First-principles data

The H-vacancy pair (H_i–V_La) in rhombohedral perovskite lanthanum aluminate (charge -2, atom: O with 1 H at 0.97 Å, 2 Al at 1.99 Å and 3 La at 2.72 to 3.13 Å, 1.0 Å from the defect) was studied in r²SCAN ΔSCF (remark: such values missed their lab check), where its O 1s BE shift vs. pristine crystal equals 2.25 eV, its O 1s initial-state CLS vs. defect-free bulk equals 1.43 eV and its ΔEB(O 1s) due to final-state effects (vs. the pristine host) equals 0.82 eV. Interstitial H in 2H-WS2 (P63/mmc) (2H polytype, at the measured lattice, charge -1, Cs symmetry, local vibrational mode: the 2nd highest of 4, a bend or wag of H across its bond to S) was studied in RPBE, where its wave number within the harmonic approximation equals 757 1/cm. the gas-phase ligand exchange MoH2Cp2 + AlCl3 → MoH2CpCl + AlCpCl2 was studied in r²SCAN-D4//ωB97X-D3(BJ) (remark: not checked against measurements), where its enthalpy of the singlet transition state for step 1 of 2 relative to the separated reactants at 298 K equals 33.1 kJ/mol. Within transition-state theory on rev-vdW-DF2//r²SCAN+rVV10, the reaction C6H11O* + H2O → C6H12O + OH* at a full inhibitor layer of 3-hexyne (bound by hexyne + H* → C6H11*; 2.8 per nm²) on Cu2O(100) with 5.6 bridging OH/nm² (model of native copper oxide) (supercell area 1.43 nm², p_gas = 10 Pa) (remark: r2SCAN+rVV10 missed its lab check on layers' densities and losses; the adsorbed and transition states count from slightly different forms of the surface; the reference surface relaxed to a lower form) is found to have an activation energy of the reaction from the adsorbed state, from the local Arrhenius slope at 250 °C of 0.86 eV and a log k (base 10, k in s⁻¹) for the surface reaction from the adsorbed state at 250 °C of 3.7. the gas-phase dissociative electron attachment e⁻ + GaH(NMe2)2 → GaH(NMe2)⁻ + NMe2 was studied in ωB97M-V//ωB97X-D3(BJ) (remark: not checked against measurements), where its thermochemical threshold Eth(0 K) equals 1.82 eV. An O atom (bonded to 1 H at 0.97 Å and 2 Al at 1.87 to 1.88 Å; bonded to the added H; 2.7 Å into the amorphous Al2O3 from the interface) at an O vacancy with added 2 H (charge +4; 1.6 Å into the amorphous Al2O3 from the interface) in a stack of amorphous InGaZn4O7 with an amorphous Al2O3 overlayer was studied in r²SCAN ΔSCF on HSE06 geometries (remark: atoms' shifts narrowly missed their lab check; one small model of the interface; includes a wider rearrangement of the stack; atoms move off their sites; the passivant doesn't stay bonded at the defect; includes this model's interface dipole), where its O 1s core-level shift with respect to the mean binding energy in the interior of a-InGaZn4O7 without the defect equals 3.03 eV. V_Ta-V_Si divacancy in ditantalum silicide (I4/mcm, tetragonal) was studied in PBEsol (remark: not checked against measurements), where its complex binding energy (positive means attraction) for Si vacancy and Ta vacancy equals 0.10 eV. Within transition-state theory on optB88-vdW//r²SCAN+rVV10, the reaction [C4H10O3P]* + MoCl5 → Cl* + [C4H10O3P]MoCl4* at a full inhibitor layer of butylphosphonic acid (bound by BuPO3H2 → PC4H10O3* + ½ H2; 5.4 per nm²), less one molecule per cell, on clean copper (111) surface (supercell area 1.48 nm², p_gas = 10 Pa) (remark: not checked against measurements; each molecule is taken to wait as the bound ion; from a constrained structure, not a true saddle; the adsorbed precursor is ionized, so this holds only at about one per cell; the reference layer relaxed to a lower form; the top may be a constrained point on the way into the layer; with estimated vibrations) is found to have a log k (base 10, k in s⁻¹) for the surface reaction from the adsorbed state at 400 °C of 2.8. A Sb-for-La substitution (SbLa) in A-type lanthanum oxide (q = +2, 4-fold coordinated O site, host O–La bond lengths 2.37–2.45 Å) was studied in r2SCAN (remark: such values missed their lab check), where its initial-state chemical shift of the oxygen 1s binding energy for one atom 1.6 Å from the centre of the defect, referenced to the perfect lattice equals -0.12 eV, its O 1s binding-energy shift from the defect-free crystal in the initial-state approximation (average of 3 atoms 2.1 Å from the defect center) equals 0.72 eV, its O 1s binding-energy shift from the defect-free crystal in the initial-state approximation (average of 3 atoms 3.7 Å from the defect center) equals 0.86 eV and its O 1s binding-energy shift from the defect-free crystal in the initial-state approximation (average of 3 atoms 3.8 Å from the defect center) equals 0.03 eV. Within r²SCAN+rVV10 on rescaled PBEsol geometries, the In impurity on the (0001) surface of ruthenium (P63/mmc, hexagonal) (type-B close-packed step (triangular microfacet) of the unreconstructed (01-19) vicinal face, alternating A and B steps at a mean spacing of 10.5 Å, In coverage of one per 8.1 Å of step, with respect to In replacing a first-layer Ru atom in the center of the terrace) (remark: not checked against measurements) is found to have a site energy of the solute embedded in the step edge in place of one ruthenium atom of -0.21 eV, a substitutional site energy at a surface-layer Ru position at the step bottom of 1.62 eV, a site energy of the solute adsorbed at the step, with a bulk reservoir for the extra ruthenium atom of 0.17 eV and a terrace adatom site energy E_site (bulk reference for the extra host Ru atom) of 0.81 eV. SiH3OH(ads) → SiH2OH(ads) + H(ads) on Si-terminated tetragonal WSi2(112) was studied in optB88-vdW//rev-vdW-DF2 (remark: not checked against measurements), where its surface reaction energy ΔE, each adsorbate in its own cell equals -0.95 eV. A Sb-for-Al substitution (SbAl) in indium aluminum nitride InAl7N8 (Cm, monoclinic) (atomically ordered alloy, substitution at the 2a Wyckoff site, 4 neighbouring N atoms, average site–N distance 1.91 Å) was studied in r²SCAN with HSE06 band edges, where its max. stable charge state q equals 2 e. Within r²SCAN+rVV10, bis(ethylcyclopentadienyl)ruthenium adsorbed on a full inhibitor layer of (dimethylamino)trimethylsilane (bound by SiMe3(NMe2) → SiC5H14N* + ½ H2; 2.0 per nm²) on clean cobalt (0001) surface (1.47 nm² surface unit cell) is found to have a d_min(H_molecule–H_inhibitor) of 2.22 angstrom, a height of the precursor Ru atom above the topmost heavy atom of the undisturbed layer of 1.0 angstrom and a Bader charge of the adsorbate of 0.00 e. the gas-phase dissociative ionization e⁻ + SnMe3(iPr) → SnMe3⁺ + iPr + 2 e⁻ was studied in ωB97M-V//ωB97X-D3(BJ) (remark: not checked against measurements), where its thermochemical threshold Eth(0 K) equals 8.95 eV. Within r²SCAN+rVV10, the reaction Si-O + HBr → Si-Br + H-O of one molecule with one Si-O bond in porous organosilicate glass (SiCOH) with two methyl groups to three Si (modelled as Si27C18O45H54) (at one 1.61 Å bond picked as typical, with the attacked Si bonded to 4 O, and the leaving O to 2 Si at an angle of 143° to the bond) (remark: barely checked against measurements; the glass is a bond-switching model; probably about 0.2 eV too low, to judge by coupled cluster on molecules; the highest of 2 saddles) is found to have an ETS (vs. free gas + empty glass) of 1.26 eV and a ΔE‡ relative to the molecule's lowest minimum beside the bond of 1.65 eV. An O atom (neighbours Zn at 1.82 Å (which has 3 O), Zn at 1.87 Å (3 O), Zn at 1.88 Å (4 O); 3.6 Å from the defect) at an O vacancy (charge +1; the missing O was bonded to 1 Ga and 3 Zn; nearest metals Zn at 1.7 Å, Zn at 1.9 Å, Zn at 2.2 Å, Zn at 2.9 Å and Ga at 2.9 Å) in a-In–Ga–Zn–O with cation ratio In:Ga:Zn = 1:3:6 was studied in HSE06 on r²SCAN geometries (remark: a learned potential made the glass; this form is never the stable one in HSE06), where its s-orbital spin population in the atom's PAW sphere equals 0.003 electrons and its p-electron spin moment of the atom within its PAW sphere equals 0.030 electrons. Within r²SCAN+rVV10, the reaction Al-O + CH3OH → Al-OCH3 + H-O of one molecule with one Al-O bond in amorphous phase of Al2O3 (state: product, site: one 2.08 Å bond selected for low TS energy, attacked Al neighbours: 5 O, leaving O neighbours: 3 Al, angles to the bond at O: 88°, 125°) (remark: a learned potential made the glass; other bonds change too; the attacked bond doesn't fully break) is found to have a distance between the attacked Al and the leaving O of 2.40 angstrom, a d(Al–O) between the attacked atom and the O from the molecule of 1.90 angstrom, a distance between the attacking molecule's oxygen and the transferring hydrogen of 3.45 angstrom and a d(O_leaving–H_transferred) of 0.98 angstrom. Within ωB97M-V//ωB97X-D3(BJ), gaseous Zr(NEtMe)⁻ (anion of: (ethylmethylamido)zirconium) is found to have a spin degeneracy of the electronic ground state of 3. Ir(cyclo[CCHCHCHCH])(cod) adsorbed on Ir(211) (cod: 1,5-cyclooctadiene) was studied in RPBE//rev-vdW-DF2 (remark: the same calculation in rev-vdW-DF2 missed its lab check; some starts fell apart, so it may be short-lived), where its E_form (ref. Ir(s), CH4(g), H2(g)) equals 14.29 eV. A Zn atom (bonded to 4 O; 3.71 Å from the defect) at an O vacancy (charge 0; the missing O was bonded to 2 In and 1 Zn; nearest metals Zn at 1.7 Å, In at 1.8 Å, In at 2.3 Å, Ga at 3.2 Å and Ga at 3.2 Å) in amorphous InGaZnO4 (cooled at 270 K/ps) was studied in r2SCAN (remark: not checked against measurements; a learned potential made the glass; with the core hole its sign may differ), where its initial-state contribution to the Zn 1s binding energy shift from the average over Zn atoms in the defect-free film equals -0.13 eV and its Zn 1s binding energy shift in the initial-state approximation, relative to the same atom without the defect equals 0.06 eV. Within dielectric-dependent range-separated hybrid r²SCAN, free-standing monolayer WSe2 (2H) under 4% biaxial tension is found to have a calculated bandgap of 1.95 eV. a 3-layer stack of α-In2Se3 (fourfold side down) in AbBcA BcCaB CaAbC stacking (stacking written from the bottom layer up, anion sites capitalized) was studied in LDA (remark: not checked against measurements; rough, as the gap is nearly or fully closed; a negative gap means that bands overlap), where its calculated band gap equals -0.08 eV. Within r2SCAN, titanium nitride (Fm-3m, cubic) ([111] tensile test at a constant confining pressure of 4 GPa, other stresses relaxed, stress and strain measured from the hydrostatically compressed state) is found to have a lowest vibrational frequency of a small supercell strained 15% in tension (rigid translations removed, imaginary shown as negative) of 1.54 THz. An In atom (bonded to 6 O; 2.46 Å from the defect) at interstitial H (charge +1; as a hydroxyl; nearest metals In at 2.5 Å, Zn at 2.5 Å, Zn at 2.5 Å, Ga at 2.9 Å and In at 3.2 Å) in a-In–Ga–Zn–O with cation ratio In:Ga:Zn = 1:1:2 was studied in LAK on r²SCAN geometries (remark: such values missed their lab check, which had only other elements; a learned potential made the glass), where its ¹¹⁵In quadrupolar coupling constant C_Q equals 256 MHz. the gas-phase bond fission of CrO(OH) yielding Cr(OH) + O was studied in B2GP-PLYP-D3(BJ)//ωB97X-D3(BJ) (remark: not checked against measurements), where its BDE(0 K) equals 5.42 eV. Within PBE0-D3(BJ)//ωB97X-D3(BJ), the gas-phase dissociation CH2FCH2F → CH2FCH2 + F (parent molecule: 1,2-difluoroethane) (remark: not checked against measurements) is found to have a BDE(0 K) of 4.65 eV. Within r²SCAN-D4/SMD//B3LYP-D4, Si-Si scission by H2O(l) (Si model cluster: Si(SiH3)3-SiH3) (3 additional explicit water molecules, pure water, direct pathway without an adduct) (remark: this method missed its lab check) is found to have an activation free energy at 25 °C (largest rise from the reactants or any earlier minimum) of 150.6 kJ/mol and a log10 of the Eyring rate constant per bond (s⁻¹) in pure water at 25 °C of -13.6. Ge–Si bond oxidation by peracetic acid in water (GeH2(OH)–SiH3 cluster model of SiGe) (with 3 extra water molecules treated explicitly, 1 mol L⁻¹ etchant, oxidation via a multistep mechanism) was studied in B3LYP-D4/C-PCM (remark: this method missed its lab check; ωB97M-V's barriers for Ge and SiGe are far above those from measured etch rates), where its ΔG(lower → upper point) at T = 25 °C using the barrier-determining pair from ωB97M-V equals 63.7 kJ/mol. The reaction Ru(tmm)(CO)3 → Ru(tmm)(CO)2* + CO* (Ru(tmm)(CO)3 = tricarbonyl(trimethylenemethane)ruthenium) at a full inhibitor layer of trimethoxy(propyl)silane (bound by Si(nPr)(OMe)3 → SiC5H13O2* + CH2O* + ½ H2; 2.0 per nm²) on clean tungsten (110) surface (supercell area 1.48 nm², p_gas = 10 Pa) was studied in transition-state theory on rev-vdW-DF2//r²SCAN+rVV10 (remark: not checked against measurements; from a constrained structure, not a true saddle; other bonds change too; the inhibitors move aside, over an unknown barrier; the top may be a constrained point on the way into the layer; with estimated vibrations), where its activation energy of the reaction from the adsorbed state, from the local Arrhenius slope at 250 °C equals 1.82 eV, its log k (base 10, k in s⁻¹) for the surface reaction from the adsorbed state at 250 °C equals -7.2 and its log₁₀ of the forward reaction rate per surface site (s⁻¹) at 250 °C, back reaction ignored equals -16.1. CHNH2(a) → CNH2(a) + H(a) on the Ni(111) facet was studied in optB88-vdW//rev-vdW-DF2 (remark: not checked against measurements), where its surface reaction energy ΔE, each adsorbate in its own cell equals -0.62 eV. Within a collision-limit estimate on ωB97M(2)//PBE0-D3(BJ) with Lindemann falloff, the gas-phase reaction Al(N(CH3)2)2Br → Al(N(CH3)2)2 + Br (remark: not checked against measurements) is found to have a log k upper limit (base 10, k in s⁻¹) at 300 °C and 100 Pa N2 of -23.3. Within r2SCAN, diffusion of interstitial P in zinc-blende SiGe (an ordered alloy, path: the lowest for long-range travel, charge -1) (remark: not checked against measurements) is found to have a migration barrier of 0.66 eV.